{"formula": "B3 hafnium mononitride", "case": "+2.4% (001) biaxial strain", "xc": "PET-MAD-S 1.6 (machine-learned potential)", "energy relative to the unstrained cell [meV/atom]": 12.75, "mean in-plane stress, positive in tension [GPa]": 5.774}
{"formula": "A15 niobium-germanium", "sg": "No. 223", "xc": "rev-vdW-DF2", "density of states within about 0.2 eV of the Fermi level [states/eV per atom]": 1.405}
{"formula": "monoclinic RuCo₅Ni", "sg": "No. 8", "case": "uniaxial strain ε = -1.2% along [010]", "xc": "DFT-PBE", "volume [Å³ per atom]": 11}
{"formula": "tetragonal HZO", "sg": "No. 109", "xc": "DFT-PBEsol", "energy relative to the P-4m2 order [meV/atom]": -0.522}
{"formula": "cubic Hf₃SnO₈", "sg": "No. 221", "xc": "PBE+U", "hole mass (harmonic mean over directions) [m_e]": 0.936}
{"formula": "trigonal Ga₃AlP₂N₂", "sg": "No. 156", "xc": "PET-MAD-S 1.6 (machine-learned potential)", "elastic constant C44 [GPa]": 55.34, "Poisson's ratio (Hill average)": 0.268, "Vickers hardness (empirical estimate) [GPa]": 9.561, "longitudinal speed of sound in a polycrystal [km/s]": 6.779, "transverse speed of sound in a polycrystal [km/s]": 3.818, "elastic Debye temperature [K]": 506.3}
{"formula": "rhombohedral Mn₂OTe", "sg": "No. 166", "xc": "DFT-PBE", "remark": "doubtful: it includes the strain energy of another functional's geometry", "energy of formation [eV per atom]": -0.4}
{"formula": "orthorhombic MnCoNi₂", "sg": "No. 47", "case": "uniaxial strain ε = -0.5% along [001]", "xc": "DFT-PBEsol", "lattice constant a [Å]": 2.461, "lattice constant b [Å]": 3.514, "lattice constant c [Å]": 4.916, "density [g/cm³]": 9.033, "mean distance to the nearest neighbour [Å]": 2.433, "shortest distance from Co to its first shell of neighbours [Å]": 2.458}